Calculated properties

Q: What does transition-state theory on r2SCAN+rVV10 give for the reaction SiH3(NiPr2) → SiH2(NiPr2)* + H* (SiH3(NiPr2) = (diisopropylamino)silane) on clean (110) surface of tungsten (1.13 nm² surface unit cell, gas-phase pressure of 10 Pa) (remark: this method missed its lab check on sticking probabilities; an upper limit; no saddle was found; other bonds change too)?
A: The log10 of net reaction events per site per second at 150 °C, disregarding competing reactions is 4.3, the log10 of net reaction events per site per second at 250 °C, disregarding competing reactions is 4.3, the log10 of net reaction events per site per second at 350 °C, disregarding competing reactions is 4.3 and the log10 of net reaction events per site per second at 450 °C, disregarding competing reactions is 4.2.

Q: What does LAK ΔSCF on r2SCAN geometries give for a Ga atom (neighbours O at 1.82, 1.87 and 1.88 Å; H at 1.56 Å; nearest metal Zn at 2.91 Å; 1.56 Å from the defect) at interstitial H (charge -1; as H on metal; nearest metals Ga at 1.6 Å, Zn at 2.1 Å, In at 3.1 Å, Zn at 3.2 Å and In at 3.3 Å) in amorphous In-Ga-Zn-O (In:Ga:Zn = 3:1:2) (remark: not checked against measurements; a learned potential made the glass; usually not the lowest form at this charge; includes a lasting rearrangement of the glass; without the cell's charged background, about 0.2 eV higher per unit of positive charge)?
A: The Ga 2p chemical shift in binding energy, referenced to the average of all Ga sites in the defect-free film is -0.17 eV.

Q: What does ωB97M-V//ωB97X-D3(BJ) give for the gas-phase reaction WCl5 + C6H5OH → W(OC6H5)Cl4 + HCl (second reactant: a molecular model of a phenolic hydroxyl; surface modeled: an oxidised carbon mask, or a resist)?
A: The ratio of the Eckart tunneling-corrected to the uncorrected rate constant for the highest TS at 100 °C is 1.3, the ratio of the Eckart tunneling-corrected to the uncorrected rate constant for the highest TS at 200 °C is 1.2, the ratio of the Eckart tunneling-corrected to the uncorrected rate constant for the highest TS at 300 °C is 1.1 and the ratio of the Eckart tunneling-corrected to the uncorrected rate constant for the highest TS at 400 °C is 1.1.

Q: What does rev-vdW-DF2 give for CCHCHCHCC adsorbed on the Rh (211) facet?
A: The shortest adsorbate-to-substrate C–Rh bond distance is 1.98 angstrom, the maximum C-C bond length within the adsorbate is 1.44 angstrom and the largest C-H bond length inside the adsorbate is 1.10 angstrom.

Q: What does DFT (PBEsol) give for the open step along [1-100] on the (0001) surface of Co (P6₃/mmc) (average of the two alternating single-layer steps on the unreconstructed stepped (11-28) surface with 4.9 Å wide terraces) (remark: such dipoles came out smaller than the few measured ones)?
A: The step dipole per period along the edge (positive values lower the work function) is 0.359 D.

Task: estimate the r2SCAN-D4//PBE0-D3(BJ) result for the gas-phase reaction InEt3 + H2O → InEt2(OH) + C2H6 (remark: not checked against measurements; the barrier from the reactants' complex may be much higher).
Answer: enthalpy of activation, ΔH‡, at T = 298 K for a single step, with separated reactants as the zero of enthalpy 12.2 kJ mol⁻¹

Task: estimate the ωB97M-V//ωB97X-D3(BJ) result for the gas-phase dissociation CFBr2I → CFBrI + Br (remark: not checked against measurements).
Answer: bond dissociation energy (BDE) at 0 K 2.45 eV

Q: What does ωB97M-V/SMD//B3LYP-D4 give for the aqueous-phase oxidation of SiH(SiH₃)₂-GeH₃ (a cluster representing SiGe) at the Si-Ge bond by the HO₂⁻ ion (with 3 extra water molecules treated explicitly, 1 mol L⁻¹ etchant, oxidation via a multistep mechanism) (remark: this method missed its lab check; ωB97M-V's barriers for Ge and SiGe are far above those from measured etch rates)?
A: The ΔE‡_elec(gas) contribution to ΔG‡ (25 °C) is -83.0 kJ mol⁻¹, the continuum solvation component of the Gibbs free energy barrier at 25 °C is 77.9 kJ mol⁻¹, the ZPE correction to the activation free energy at 25 °C is 2.8 kJ mol⁻¹, the thermal contribution to the activation enthalpy (excluding zero-point energy) at 25 °C is 2.1 kJ mol⁻¹ and the -TΔS term in the Gibbs free energy barrier at 25 °C is 50.1 kJ mol⁻¹.

Q: What does scalar-relativistic r2SCAN give for an isolated pair of neutral Kr and Tl atoms (lowest electronic state found, spin-unrestricted)?
A: The net unpaired electron count at an internuclear distance of 2.4 Å is 1, the net unpaired electron count at an internuclear distance of 2.6 Å is 1, the net unpaired electron count at an internuclear distance of 2.8 Å is 1, the net unpaired electron count at an internuclear distance of 3 Å is 1, the net unpaired electron count at an internuclear distance of 3.25 Å is 1 and the net unpaired electron count at an internuclear distance of 3.5 Å is 1.

Q: What does r2SCAN+rVV10 give for polar orthorhombic (Pca21) ZrO2 with Si on 6.25% of the cation sites (stress-free, one quasi-random Zr30Si2O64 cell, lowest unconstrained path found for polarization reversal in 32 formula units)?
A: The V‡ per cation site is 33.94 Å³ and the calculated band gap (at the transition state) is 4.5 eV.

Q: What does LAK with a full core hole on r2SCAN geometries give for an O atom (of a hydroxyl; neighbours Zn at 2.05 Å (which has 4 O), Zn at 2.09 Å (5 O), In at 2.28 Å (6 O); H at 0.971 Å; 0.97 Å from the defect) at interstitial H (charge +1; as a hydroxyl; nearest metals Zn at 2.3 Å, Zn at 2.3 Å, Zn at 2.5 Å, In at 2.6 Å and Ga at 2.9 Å) in amorphous form of InGaZnO₄ (broadened by 1 eV, energy scale aligned to the experimental peak of ZnO) (remark: such values missed their lab check; a learned potential made the glass)?
A: The O K-edge XANES onset energy at σ = 0.25 Mb is 533.71 eV, the normalized first moment of the O K-edge XAS spectrum over 528–548 eV is 539.04 eV, the location of the 1st of 2 maxima in the O K-edge absorption cross-section is 536.1 eV and the photon energy of O K-edge absorption peak 2 of 2 is 543.8 eV.

Task: estimate the r2SCAN+rVV10 result for one CO2 molecule in a-C:H network whose H atomic fraction is 36% (represented by C₉₆H₅₄) (at the diffusion bottleneck of one model cell, within a ring of 17 carbon atoms, centred 1.46 Å from the nearest atom of the undistorted glass, with a closest contact of 1.98 Å between O and H) (remark: not checked against measurements; the glass is a bond-switching model; for the intact gas, which may also react with the glass).
Answer: permeation activation energy EP (maximum along the most favorable pathway through the glass, measured from the free gas) 1.83 eV, migration barrier from the lowest-energy site to the highest saddle point on the most favorable path through the glass 2.13 eV and ZPE-corrected minus uncorrected permeation barrier 0.05 eV

Q: What does ωB97M-V//ωB97X-D3(BJ) give for the gas-phase dissociative electron attachment e⁻ + Ta(vinyl)F4 → TaF4 + C2H3⁻ (remark: not checked against measurements)?
A: The 0 K thermochemical threshold energy is 2.68 eV.

Task: estimate the r2SCAN ΔSCF result for copper at an interstitial site in monoclinic HfO₂ (P2₁/c) (charge -1, atom: Hf with 7 O at 2.09 to 2.31 Å and 1 Cu at 2.54 Å, 2.5 Å from the defect) (remark: such values missed their lab check, which had only other elements; the frozen core may make Hf's shifts 10 to 20% too large).
Answer: EB(Hf 4f) − EB(Hf 4f, perfect crystal) -1.26 eV, initial-state contribution to the Hf 4f core-level shift relative to the perfect crystal -0.70 eV and screening contribution to the Hf 4f binding-energy shift with respect to the pristine crystal -0.56 eV

Task: estimate the ωB97M-V//ωB97X-D3(BJ) result for gaseous MoO(acac) (name: (acetylacetonato)oxomolybdenum) (remark: spin-contaminated).
Answer: Mo 4d character of the excess-electron orbital in the relaxed anion 75 %, Mo 5s character of the excess-electron orbital in the relaxed anion 21 % and rms radius of the added electron's orbital at the anion equilibrium geometry 1.5 angstrom

Task: estimate the collision-limit rate theory on PBE0-D3(BJ)//ωB97X-D3(BJ) result for Ti(CH₃)Cl₃ + Al(CH₃)₃ → Ti(CH₃)₂Cl₂ + Al(CH₃)₂Cl (gas-phase ligand exchange) (remark: not checked against measurements; no saddle was found, and the real rate may be far lower; a second search found a slower path, over a saddle).
Answer: log10 of an upper limit on the rate constant (cm³ molecule⁻¹ s⁻¹) at 100 °C in the high-pressure limit -9.7, log10 of an upper limit on the rate constant (cm³ molecule⁻¹ s⁻¹) at 200 °C in the high-pressure limit -9.6, log10 of an upper limit on the rate constant (cm³ molecule⁻¹ s⁻¹) at 300 °C in the high-pressure limit -9.5 and log10 of an upper limit on the rate constant (cm³ molecule⁻¹ s⁻¹) at 400 °C in the high-pressure limit -9.5